| crystal | space group | case | method | remark | result |
|---|---|---|---|---|---|
| hydroxylated α-cristobalite SiO2(101) (single silanols, 4.9 OH/nm²) | - | N atom (in C7H12HfNO; bonded to 2 C and Hf) of the adsorbed product of the step O-Hf(C5H5)(NMe2)2* + H2O → O-Hf(C5H5)(NMe2)(OH)* + HNMe2 (earlier: HfCp(NMe2)3 binds at O-H and loses NMe2 as HNMe2), θ = 0.61 nm⁻² | r²SCAN on r²SCAN+rVV10 geometries | the product may have lower forms | Bader atomic charge q(N) in the electronic ground state -1.30 e; net Bader charge of the core-ionized nitrogen atom, core-hole charge included -1.21 e; gain in QTAIM electron population of the adsorbate due to the core hole (exaggerates the charge transfer) 0.11 |
| bare TiN(100) | - | surface N atom (bonded to 5 Ti, and to Al of the adsorbate; 0.1 Å above the adsorbate-free surface's top heavy atom) beside intact adsorbed AlEt3, coverage 0.86 per nm² | r²SCAN on r²SCAN+rVV10 geometries | - | Bader atomic charge q(N) in the electronic ground state -2.01 e; net Bader charge of the core-ionized nitrogen atom, core-hole charge included -1.63 e |
| adsorbate-free Mo (110) facet | - | N atom (bonded to H, C and N, and to Mo of the surface) of intact adsorbed benzotriazole, θ = 0.89 nm⁻² | r²SCAN on r²SCAN+rVV10 geometries | - | Bader atomic charge q(N) in the electronic ground state -0.90 e; net Bader charge of the core-ionized nitrogen atom, core-hole charge included -1.02 e; gain in QTAIM electron population of the adsorbate due to the core hole (exaggerates the charge transfer) 0.78 |
| bare AlN(10-10) surface | - | surface N atom (bonded to 3 Al, and to Hf of the adsorbate; 0.2 Å above the adsorbate-free surface's top heavy atom) beside the adsorbed product of the step Hf(NMe2)4 → Hf(NMe2)3* + NMe2*, θ = 1.08 nm⁻² | r²SCAN on r²SCAN+rVV10 geometries | the product may have lower forms | Bader atomic charge q(N) in the electronic ground state -2.21 e; net Bader charge of the core-ionized nitrogen atom, core-hole charge included -1.68 e |
| amorphous Al2O3 with 7.2 OH per nm² | - | N atom (bonded to 2 C and Si; accepting an H bond from O) of intact adsorbed SiMe2(NMe2)2, coverage 0.90 per nm² | r²SCAN on r²SCAN+rVV10 geometries | one small patch, and a learned potential made the glass; the surface is metastable, as it has a lower form | Bader atomic charge q(N) in the electronic ground state -1.49 e; net Bader charge of the core-ionized nitrogen atom, core-hole charge included -1.32 e; gain in QTAIM electron population of the adsorbate due to the core hole (exaggerates the charge transfer) 0.11 |
| bare β-Si3N4(10-10) | - | surface N atom (bonded to 2 Si, and to Hf of the adsorbate; level with the adsorbate-free surface's top heavy atom; one of 2 alike) beside reacted HfCl4 (split into Cl2Hf (on N and Si) and 2 × Cl (on Si)), coverage 0.76 per nm² | r²SCAN on r²SCAN+rVV10 geometries | other products may be lower | Bader atomic charge q(N) in the electronic ground state -2.04 e; net Bader charge of the core-ionized nitrogen atom, core-hole charge included -1.58 e; range of initial-state N 1s core-level shifts among like atoms (max − min) 0.10 eV |
| adsorbate-free Ru (0001) facet | - | N atom (in C2H6N; bonded to 2 C, and to 2 Ru of the surface; one of 2 alike) of the adsorbed product of the step Ti(NMe2)3* → Ti(NMe2)2* + NMe2* (earlier: Ti(NMe2)4 dissociates at its bond to NMe2), θ = 0.99 nm⁻² | r²SCAN on r²SCAN+rVV10 geometries | the product may have lower forms | Bader atomic charge q(N) in the electronic ground state -1.08 e; net Bader charge of the core-ionized nitrogen atom, core-hole charge included -1.13 e; gain in QTAIM electron population of the adsorbate due to the core hole (exaggerates the charge transfer) 0.74 |
| metal-insulator-metal stack (amorphous Al2O3, TaN(001) electrodes, O excess of 4.8 atoms/nm²) | - | N atom (bonded to 5 Ta at 2.17 to 2.32 Å; in the electrode's outer plane) in a stack | DFT (r2SCAN) | one small model of the interface; the stack has a lower, rebuilt form | net atomic charge of N from Bader analysis of the ground state -1.77 e |
| BN | F-43m | interstitial N, charge -1, atom: N with 1 N at 1.31 Å and 2 B at 1.39 Å, part of the defect | DFT (r2SCAN) | - | ground-state q_Bader(N) -1.53 e; change in N Bader charge relative to the perfect crystal 0.66 e |
| Zr | #194 | N interstitial (N_{i}), lowest-energy site, N coordinated by 6 Zr | DFT (r2SCAN) | - | N Bader charge -1.94 e; V_Bader(N) 11.7 Å^3 |
| a-HfO2 (6.7 OH/nm²) | - | N atom (bonded to 2 H and C, and to Hf of the surface; donating an H bond to O) of intact adsorbed aniline, θ = 0.84 nm⁻² | r²SCAN on r²SCAN+rVV10 geometries | one small patch, and a learned potential made the glass | Bader atomic charge q(N) in the electronic ground state -1.32 e; net Bader charge of the core-ionized nitrogen atom, core-hole charge included -1.30 e; gain in QTAIM electron population of the adsorbate due to the core hole (exaggerates the charge transfer) 0.18 |
| amorphous InGaZnO4 with 6.9 OH per nm² | - | N atom (in C11H24N3Zr; bonded to 2 C and Zr) of reacted ZrCp(NMe2)3 (turned into C11H24N3Zr (with H from the slab, on Ga and O)), coverage 0.86 per nm² | r²SCAN on r²SCAN+rVV10 geometries | one small patch, and a learned potential made the glass; the surface is metastable, as it has a lower form; other products may be lower | Bader atomic charge q(N) in the electronic ground state -1.26 e; net Bader charge of the core-ionized nitrogen atom, core-hole charge included -1.20 e; gain in QTAIM electron population of the adsorbate due to the core hole (exaggerates the charge transfer) 0.16 |
| gallium nitride GaN | - | complex formed by F substituting for N and Sn substituting for Ga (FN–SnGa), charge +1, atom: N with 3 Ga at 1.93 to 1.95 Å and 1 Sn at 2.12 Å, 2.1 Å from the defect | DFT (r2SCAN) | - | ground-state q_Bader(N) -1.60 e; change in N Bader charge relative to the perfect crystal 0.01 e |
| TiN(001)/m-HfO2(010)/TiN(001) stack with 3.7 extra O atoms per nm² | - | N atom (bonded to 5 Ti at 1.98 to 2.35 Å; 2.5 Å from the defect's centre; in the electrode's outer plane) at interstitial N (1.7 Å into the monoclinic HfO2(010) from the electrode's outer plane) in a stack | DFT (r2SCAN) | one small model of the interface; includes a wider rearrangement of the stack | net atomic charge of N from Bader analysis of the ground state -1.61 e |
| bare MgO(100) | - | N atom (bonded to 2 C and Si, and to Mg of the surface) of intact adsorbed SiMe3(NMe2), coverage 0.71 per nm² | r²SCAN on r²SCAN+rVV10 geometries | - | Bader atomic charge q(N) in the electronic ground state -1.50 e; net Bader charge of the core-ionized nitrogen atom, core-hole charge included -1.32 e; gain in QTAIM electron population of the adsorbate due to the core hole (exaggerates the charge transfer) 0.10 |
| adsorbate-free Cu (100) facet | - | N atom (bonded to 2 C, and to Cu of the surface) of intact adsorbed pyridine, θ = 0.99 nm⁻² | r²SCAN on r²SCAN+rVV10 geometries | - | Bader atomic charge q(N) in the electronic ground state -1.25 e; net Bader charge of the core-ionized nitrogen atom, core-hole charge included -1.23 e; gain in QTAIM electron population of the adsorbate due to the core hole (exaggerates the charge transfer) 0.94 |
| gaseous borazine | - | N atom (bonded to H and 2 B; one of 3 alike), free molecule | r²SCAN on r²SCAN+rVV10 geometries | - | Bader atomic charge q(N) in the electronic ground state -1.91 e; net Bader charge of the core-ionized nitrogen atom, core-hole charge included -1.52 e |
| bare Co(0001) | - | N atom (in C2H6N; bonded to 2 C, and to 2 Co of the surface) of the adsorbed product of the step SiMe3* → SiMe2* + Me* (earlier: SiMe3(NMe2) dissociates at its bond to NMe2), coverage 1.19 per nm² | r²SCAN on r²SCAN+rVV10 geometries | the product may have lower forms | Bader atomic charge q(N) in the electronic ground state -1.12 e; net Bader charge of the core-ionized nitrogen atom, core-hole charge included -1.16 e; gain in QTAIM electron population of the adsorbate due to the core hole (exaggerates the charge transfer) 0.67 |
| Si2N2O | Cmc21 | F on O's site next to a vacancy of O, charge -1 | DFT (r2SCAN) | - | QTAIM charge of a single N atom 4.4 Å away from the defect centre -2.30 e; QTAIM charge of a single N atom 4.5 Å away from the defect centre -2.30 e; QTAIM charge of a single O atom 4.7 Å away from the defect centre -1.63 e |